DFT results

formula & space group & method & V/N [Å^3/atom] \\
\hline
ZnHg₃SeTe₃ & Pmm2 & Stillinger-Weber (force field) & 30.9 \\